DFT results

Ti2Cd3 (#43) by PBEsol => net magnetic moment 0.4 μB per atom
FeAu4Cu3 (Pmmm) by HSE06 (remark: doubtful: it relaxed to a cell whose proportions differ from the given one's by over 8%) => net magnetic moment 0.4 μB per atom
Fe4PtPdNi2 (Cmmm), at 10 GPa by TASK => net magnetic moment 1.8 μB per atom
Co2PtNiN (P4/mmm), at 10 GPa by LDA => net magnetic moment 0.7 μB per atom
VO (P-62m) by TASK (remark: doubtful: the run may have ended in a false, metastable or unconverged electronic or spin state) => net magnetic moment 0.5 μB per atom
CrPt9Au2 (P4/mmm), on the lattice of CrPt9Cu2 by HISS => net magnetic moment 0.5 μB per atom
CrFCl2 (#71) by LDA+U => net magnetic moment 0.8 μB per atom
BaCoSeSO8 (#8), moments aligned ↑↑↓ by PBE0 => net magnetic moment 0.1 μB per atom
HfFePd6 (P4/mmm) by HSE06 (remark: not the ground state) => net magnetic moment 0.6 μB per atom
EuNiPb3 (#107) by r²SCAN => net magnetic moment 1.4 μB per atom
CsUTiTe5 (#51), (001) biaxial strain, ε = +1.6% by r²SCAN => net magnetic moment 0.3 μB per atom
CaFeAs2O6 (#146) by OFR2 => net magnetic moment 0.4 μB per atom